Hf$_{4}$AlC$_{2}$Te in P-6m2, #187; PET-OMat-S (machine-learned potential); enthalpy of formation: -0.77 eV per atom
TiMoSe4 in Cm; LDA (remark: doubtful: it includes the strain energy of another functional's geometry); enthalpy of formation: -0.81 eV per atom